Q: What does hybrid DFT (HSE06) give for an Os-for-Si substitution in 4H-SiC (space group #186) (at the k site of the Si sublattice, magnetization 1 μB (charge state +1) and 0 μB (charge state 0), metastable geometry in charge state 0)?
A: The mass-weighted displacement ΔQ between the charge states (+1/0) is 0.55 amu^½ Å and the largest displacement of an atom between the charge states (+1/0) is 0.04 Å.